Simulation summary

Within ωB97M-V//ωB97X-D3(BJ), the dissociation of MoF2Cl3⁻ into MoFCl3 and F⁻ in the gas phase (remark: not checked against measurements) is found to have a ΔE of dissociation at 0 K of 4.21 eV.
Within r2SCAN+rVV10, the removal of one surface atom as SiF4(g) on rearranged configuration of a-SiO2 with surface OH after HF adsorption at 4.1 molecules/nm² (lateral cell area of 1.45 nm²) (remark: not checked against measurements; a rebuilt layer, which a real surface needn't reach; an upper bound; one patch of a glass that a learned potential made) is found to have an energy cost of removal at the easiest site found, with any ligands abstracted from the surface of 4.47 eV.